{"formula": "LaAt3", "sg": "Cmcm", "case": "sheet, 1 layer", "xc": "HSE06+D3(BJ)", "ionization energy [eV]": 6.0}